Calculated properties

r2SCAN ΔSCF on r2SCAN+rVV10 geometries gives a surface Al atom (bonded to 3 O and F, and to F of the adsorbate; 3.0 Å below the adsorbate-free surface's top heavy atom) beside reacted HF (split into F (on Al) and H (on O)) on a-Al<sub>2</sub>O<sub>3</sub> (7.2 F/nm²) (adsorbate coverage of 0.90 per nm²) (remark: its lab check passed, but had no case like this; one small patch, and a learned potential made the glass; the surface is metastable, as it has a lower form; other products may be lower) a core-level Al 2p3/2 binding-energy shift (relative to the substrate's own line) of 0.38 eV, an initial-state part of the Al 2p3/2 shift (relative to the substrate's own line) of 0.02 eV and a final-state (screening) part of the Al 2p3/2 shift (relative to the substrate's own line) of 0.36 eV.